Calculated properties

Calculations on RuMnNb2 (P4/mmm) with r2SCAN meta-GGA yield a heat of formation of -0.13 eV/atom.
Calculations on HfAgZn (P-6m2) with r2SCAN meta-GGA yield an atomic volume of 17.4 Å^3/atom.
With r2SCAN+U+rVV10 shifted to the HSE06 gap, we obtain for CdI2-type VCl2 (P-3m1) a direct absorption edge (α = 1 μm⁻¹) of 4.39 eV, a calculated onset–gap separation (E_onset − E_gap) of 0.06 eV, a direct absorption edge (α = 10 μm⁻¹) of 5.45 eV, an α at 589 nm (direct transitions only) of 0.00 per μm and a photovoltaic efficiency limit of a 0.5 μm film from direct optical transitions of 0.0 %.
Calculations on Rb3H6TeO6Cl3 (R-3c) with r2SCAN meta-GGA yield a dNN(H–O) of 0.98 Å, a dNN(Te–O) of 1.93 Å, a dNN(H–Cl) of 2.15 Å and a dNN(Rb–O) of 3.01 Å.
Calculations on Ga2Ir2MnTi2Mg (P-4m2) with r2SCAN meta-GGA yield a logarithmic volume derivative of the magnetic moment of 0.55 and a bulk modulus B of 167 GPa.
With r2SCAN meta-GGA, we obtain for Cr3V2 (I4/mmm) a real dielectric function ε1(633 nm) of 21 and an optical dielectric constant (imaginary part, 633 nm) of 24.
With r2SCAN meta-GGA, we obtain for SrLa2Zn2Ga2 (R-3m) an interband ε2 at 0.5 eV of 23, an interband ε2 at 0.75 eV of 44, an interband ε2 at 1 eV of 34, an interband ε2 at 1.25 eV of 28, an interband ε2 at 1.5 eV of 28 and an interband ε2 at 2 eV of 38.
With r2SCAN meta-GGA, we obtain for MgCu3Al9 (C2/m) a Drude plasma energy ħΩ_p of 5.66 eV, an rms electron group velocity at EF of 7.55 ×10⁵ m/s, a ρ0 × λ of 12.5 ×10⁻¹⁶ Ω m², a smallest principal plasma frequency of 4.96 eV, a maximum plasma energy ħω_p of 6.09 eV and a ρλ along the most favorable axis of 11.2 ×10⁻¹⁶ Ω m².